With r2SCAN+rVV10 with HSE06 band edges, we obtain for the hexagonal GaN (11-20)/chalcopyrite AgGaTe2 (101) heterojunction a valence offset (film less substrate) of -1.28 eV and a conduction offset (film less substrate) of 0.866 eV.
With HSE06 + spin-orbit coupling, we obtain for In0.75Ga0.25As/In0.25Ga0.75As on In0.5Al0.5As(001) an electron barrier from the first layer into the second of 0.189 eV, a hole barrier from the first layer into the second of -0.00743 eV, a theoretical first layer's gap of 0.450 eV and a theoretical second layer's gap of 0.632 eV.
With r2SCAN+rVV10 with HSE06 band edges, we obtain for the cubic LiBr (100)/cubic BaO (100) heterojunction, lattice match 2 a valence offset (film less substrate) of -1.76 eV and a conduction offset (film less substrate) of 1.15 eV.
With r2SCAN+rVV10 with HSE06 band edges, we obtain for Pt (111) on KBr (001) an electron barrier of 3.03 eV.
With DFT-r2SCAN, we obtain for B2 CaCd [Pm-3m, No. 221] a volume of 27.8 Å³/atom.
With r2SCAN+rVV10 with HSE06 band edges, we obtain for the orthorhombic BaZnF4 (010)/cubic PbSe (100) heterojunction a valence offset (film less substrate) of -4.91 eV and a conduction offset (film less substrate) of 1.95 eV.
Calculations on the cubic Y2O3 (110)/cubic AlP (110) heterojunction with r2SCAN+rVV10 with HSE06 band edges yield a valence offset (film less substrate) of -2.69 eV and a conduction offset (film less substrate) of 0.718 eV.
Calculations on I41/amd Sn(110) on P42/nmc ZrO2(100), fit 2 with r2SCAN+rVV10 with HSE06 band edges (remark: this method failed a lab check: a barrier's change between two metals on one substrate) yield an electron barrier of 1.75 eV and a hole barrier of 3.94 eV.